crystal; system; functional; restoring force on the AlF group at t = 15.23 fs [eV/Å]; restoring force on the AlF group at t = 30.71 fs [eV/Å]; restoring force on the AlF group at t = 48.32 fs [eV/Å]; restoring force on the AlF group at t = 68.95 fs [eV/Å]; restoring force on the AlF group at t = 90.76 fs [eV/Å]; restoring force on the AlF group at t = 121.82 fs [eV/Å]
initially bare Al(100), then modified (added F: 0.8 per nm²); recoil ejection of AlF from the surface, kick along the outward normal to the group AlF as a whole with ligands that it shared with its neighbours, which has 8 Al-Al and 1 F-Al bonds to the surface and whose Al lies 1.16 Å below the highest atom, 1.27 nm² cell at 0 K, one trajectory after a recoil of 3.124 eV; r2SCAN molecular dynamics; 1.25; 0.84; 0.74; 0.86; 0.90; 0.63